Simulation summary

When the gas-phase ion-pair formation e⁻ + MoMeCl → MoMe⁺ + Cl⁻ + e⁻ is calculated with r2SCAN-D4//ωB97X-D3(BJ) (remark: not checked against measurements), the thermochemical threshold Eth(0 K) is 8.03 eV. When the gas-phase dissociative electron attachment e⁻ + GeF(dmamp) → GeF⁻ + dmamp (dmamp: 1-dimethylamino-2-methyl-2-propoxo) is calculated with B2GP-PLYP-D3(BJ)//ωB97X-D3(BJ) (remark: not checked against measurements), the thermochemical threshold Eth(0 K) is 4.03 eV. When the gas-phase dissociative ionization e⁻ + SeH(NEtMe) → SeH⁺ + NEtMe + 2 e⁻ is calculated with ωB97M-V//ωB97X-D3(BJ) (remark: not checked against measurements), the thermochemical threshold Eth(0 K) is 11.73 eV. We ran B2GP-PLYP-D3(BJ)//ωB97X-D3(BJ) on the gas-phase dissociative ionization e⁻ + SiF3(acac) → SiF2(acac)⁺ + F + 2 e⁻ (acac: acetylacetonato) (remark: not checked against measurements) and found that its thermochemical threshold Eth(0 K) is 11.24 eV. We ran r2SCAN-D4//ωB97X-D3(BJ) on dissociative electron attachment to gas-phase RuO₂(OH)₂ yielding O⁻ and RuO(OH)₂ (remark: not checked against measurements; a ground state's spin is unsure) and found that its thermochemical threshold Eth(0 K) is 3.11 eV. When the gas-phase dissociative ionization e⁻ + GaH2I → GaH2 + I⁺ + 2 e⁻ is calculated with ωB97M-V//ωB97X-D3(BJ) (remark: not checked against measurements), the thermochemical threshold Eth(0 K) is 13.52 eV. We ran PBE0-D3(BJ)//ωB97X-D3(BJ) on the gas-phase dissociative electron attachment e⁻ + Ni(CNMe) → Ni + CNMe⁻ (as loosely held pieces) (CNMe: methyl isocyanide) (remark: not checked against measurements; the double hybrid and the other functionals disagree) and found that its thermochemical threshold Eth(0 K) is 1.64 eV. When the gas-phase ion-pair formation e⁻ + AsH2(NHMe) → AsH(NHMe)⁺ + H⁻ + e⁻ is calculated with PBE0-D3(BJ)//ωB97X-D3(BJ) (remark: not checked against measurements), the thermochemical threshold Eth(0 K) is 9.28 eV. When electron ionization of gaseous RuI₂(CO)₄ with neutral loss of RuI₂(CO)₃ to leave CO⁺ and 2 free electrons is calculated with PBE0-D3(BJ)//ωB97X-D3(BJ) (remark: not checked against measurements), the thermochemical threshold Eth(0 K) is 15.36 eV. We ran r2SCAN-D4//ωB97X-D3(BJ) on the gas-phase dissociative ionization e⁻ + TaCl4(acac) → TaCl4⁺ + acac + 2 e⁻ (acac: acetylacetonato) (remark: not checked against measurements) and found that its thermochemical threshold Eth(0 K) is 11.42 eV. We ran r2SCAN-D4//ωB97X-D3(BJ) on the gas-phase dissociative ionization e⁻ + GaCl2(NMe3) → GaCl2⁺ + NMe3 + 2 e⁻ (remark: not checked against measurements) and found that its thermochemical threshold Eth(0 K) is 9.51 eV. When the gas-phase dissociative ionization e⁻ + Ni(CO)2(SMe2) → Ni(CO)2 + Me2S⁺ + 2 e⁻ is calculated with ωB97M-V//ωB97X-D3(BJ) (remark: not checked against measurements), the thermochemical threshold Eth(0 K) is 9.63 eV.